Simulation summary

r2SCAN gives Nb2Pd4InGa in Pmmm a DOS near E_F (about ±0.4 eV) of 0.617 states/eV per atom.
PBEsol predicts that a neutral arsenic antisite on the nickel site (AsNi) in CaNi2SiAs in I4mm (25-atom supercell) has a DOS near E_F (about ±0.4 eV) of 0.500 states/eV per atom.
LDA gives Ga2Al2NP3(11-20) in R3m (thickness t = 7.3 Å) an EA of 4.09 eV.
r2SCAN+rVV10 predicts that substitutional copper on the vanadium site (Cu_V) in A15 V3Ge in Pm-3n (on 1 of 24 sublattice sites) has a DOS near E_F (about ±0.4 eV) of 0.972 states/eV per atom.
HSE06 predicts that ZrWN2 in P-6m2 has a DOS near E_F (about ±0.4 eV) of 0.301 states/eV per atom.
r2SCAN gives Al2O3(001) in P21/c (thickness t = 7.5 Å) an IP of 7.06 eV.
optB88-vdW predicts that Ti substituting for Au in L12 AuCu3 in Pm-3m (1 in 8) has a DOS near E_F (about ±0.4 eV) of 0.369 states/eV per atom.
PBEsol predicts that Cr2GaC(11-20) in R-3m (thickness t = 8.5 Å) has a γ_surf of 2.56 J/m^2.
HSE06 gives the (010) surface of Nb11Mo in Cmmm (6.9 Å film) (remark: doubtful: it includes the strain energy of another functional's geometry) a γ_surf of 2.34 J/m^2.
mBEEF predicts that a (101) thin film of TiBi2 (~9 Å thick, outermost Bi replaced by As) has a DOS near E_F (about ±0.2 eV) of 0.615 states/eV per atom.
r2SCAN gives Hf4Ta4GaSi3 in P2 a DOS near E_F (about ±0.4 eV) of 0.464 states/eV per atom, a Voigt–Reuss–Hill shear modulus of 124.9 GPa, a Hill-averaged Young's modulus of 303.7 GPa, a ΔE_mix vs. Ima2 HfTaGa and Ima2 HfTaSi of -3.148 meV/atom, a Voigt-Reuss-Hill Poisson ratio ν_VRH of 0.216 and a polycrystalline P-wave velocity of 5.208 km/s.
r2SCAN predicts that a neutral vacancy on the titanium sublattice (VTi) (site 3 of 4) in Ti6RuCu5 in Cm (36-atom supercell) has a mean outward relaxation of the nearest neighbours around the defect of -0.029 Å and a maximum atomic displacement in the host lattice of 0.322 Å.
PBEsol gives Ti3WAl2C2(11-20) in P3m1 (thickness t = 6.0 Å) a γ_surf of 2.80 J/m^2.
r2SCAN predicts that NiAu4Cu5(110) in P4/mmm (thickness t = 6.2 Å) has a DOS near E_F (about ±0.2 eV) of 0.491 states/eV per atom.
HISS gives TaMn4Al3(110) in P4/mmm (thickness t = 6.3 Å) a work function φ of 4.28 eV.
r2SCAN-L gives substitutional gallium on the boron site (GaB) in Ni2B in I4/mcm (on 1 of 8 sublattice sites) (remark: doubtful: it includes the strain energy of another functional's geometry) a substitutional energy of 1.27 eV.
PET-OMat-S (machine-learned potential) predicts that a neutral phosphorus antisite on the iron site (PFe) in Fe2P-type MnFeP (27-atom cell, chemical potentials of the pure elements) (remark: doubtful: it relaxed to a cell whose proportions differ from the given one's by over 8%) has a formation energy E_f of 2.63 eV.
vdW-DF2 gives a neutral Zn interstitial in Ba2Zn3In2 in C2/m (28-atom cell) a DOS near E_F (about ±0.4 eV) of 0.671 states/eV per atom.
HSE06 predicts that MgAg2Cu in Fm-3m (remark: doubtful: it includes the strain energy of another functional's geometry) has a formation enthalpy of -0.08 eV/atom.
r2SCAN predicts that the (010) surface of PtSn2 in P21/c (13.1 Å film) has a γ_surf of 0.85 J/m^2.
r2SCAN+D3(BJ)-ATM gives BeZn2S3(010) in Imm2 (thickness t = 11.0 Å) an EA of 2.79 eV.
r2SCAN gives substitutional selenium on the zinc site (SeZn) in zinc-blende ZnS in F-43m (on 1 of 27 sublattice sites) a lattice parameter a of 5.414 Å, a doped-site bond distance d_avg, averaged over the 4 nearest neighbours of 2.630 Å and a lattice volume change on a per-atom basis of 1.359 %.
SevenNet-0 (machine-learned potential) predicts that Ti3GaAl2 in C2/m (remark: without LO-TO splitting) has a highest-frequency Γ mode without LO–TO splitting of 284 cm-1.
r2SCAN predicts that MgTi2C in R-3m has a lattice parameter a of 3.089 Å, a c lattice constant of 22.30 Å, a volumetric mass density of 3.571 g/cc, an average nearest-neighbor distance of 2.353 Å and a minimum nearest-neighbour distance of 2.107 Å.
r2SCAN gives Hf substituting for Sc in wolframite-type ScNbO4 in P2/c (1 in 4) (remark: doubtful) a substitutional energy of 1.17 eV.
HSE06 predicts that a neutral Ge vacancy in a sheet of NbGeTe4 (36-atom cell, from the pure elements) (remark: doubtful: it includes the strain energy of another functional's geometry) has a formation energy E_f of 0.34 eV.
LDA predicts that YbRu2Ge2(100) in I4/mmm (thickness t = 8.4 Å) has a work function φ of 4.51 eV.
PET-OMat-S (machine-learned potential) gives a neutral iron antisite on the palladium site (FePd) (next to 4 Fe and 8 Pd) in FePd7 in I4/mmm (supercell of 32 atoms, under iron-rich conditions) a formation energy E_f of -0.32 eV.
r2SCAN predicts that a neutral vacancy on the tin sublattice (VSn) (site 1 of 2) in ordered Sn0.25Ge0.75 in C2 (36-atom supercell) has a DOS near E_F (about ±0.4 eV) of 0.218 states/eV per atom.
SCAN+rVV10 gives ordered CdSe0.5Te0.5(100) in P4/nmm (thickness t = 8.3 Å) an EA of 3.84 eV.
PBEsol gives ThPtAl in P31m a DOS near E_F (about ±0.4 eV) of 0.526 states/eV per atom.
PET-OMat-S (machine-learned potential) gives NiCo in P2/m a cell volume per atom of 10.8 Å³ per atom.